DFT results

Formula	Symmetry	System	Method	Result
Sr3Mn2WO9	C2/c	-	r2SCAN+U	site moments (Mn) 3.45 μB; site moments (W) 0.04 μB
HgGaPaO5	C2/c	-	r²SCAN	field gradient Vzz (Pa) 15.7 ×10²¹ V/m²; field gradient's asymmetry (Pa) 0.46
AuS₂SeSn₄	P2/m, #10	Mössbauer signal from 197Au nuclei	r²SCAN	quadrupole splitting (Au) -1.66 mm/s; field gradient Vzz (Au) -15.0 ×10²¹ V/m²; field gradient's asymmetry (Au) 0.51
strontium stannate (010) (Pnma)/carbon (100) (Fd3̄m) junction	-	-	r2SCAN+rVV10 with HSE06 band edges	valence offset (film less substrate) -1.46 eV; conduction offset (film less substrate) -3.19 eV
AuLaS₃Sr	Cmcm, #63	-	r²SCAN	field gradient Vzz (Au) 11.4 ×10²¹ V/m²; field gradient's asymmetry (Au) 0.99; quadrupole coupling size (Au) 151 MHz; highest NQR line (Au) 87.3 MHz
Fe7Al2	P-3m1	-	r2SCAN + spin-orbit coupling	magnetic anisotropy constant 0.78 MJ/m³; magnetic anisotropy energy 0.076 meV per magnetic atom; magnetic anisotropy field 1.1 T; magnetic hardness parameter 0.53; bound on the energy product 687 kJ/m³
gallium/InGaP₂ (110)	-	-	r²SCAN	interface energy 0.61 J/m²
In₆MgSn	P4/mmm, #123	-	r²SCAN	energy above hull 63 meV/atom
Mg₂O₈Ti₃	P6₃mc, #186	Mn_Mg defect, 2b site (1/3, 2/3, 0.39)	r2SCAN with HSE06 band edges	unpaired electrons (charge +5) 2
AuZn₂	Cmcm, #63	-	r²SCAN	field gradient Vzz (Au) -6.19 ×10²¹ V/m²; field gradient's asymmetry (Au) 0.21; quadrupole coupling size (Au) 81.9 MHz; highest NQR line (Au) 41.3 MHz
Sr3SbN	P63/mmc	-	HSE06 + spin-orbit coupling	undoped Seebeck coefficient (a, 900 K) 36 μV/K; undoped Seebeck coefficient (c, 900 K) 83 μV/K
Bi2RuO6	C2/m	-	r2SCAN shifted to the HSE06 gap	refractive index at 589 nm 3.05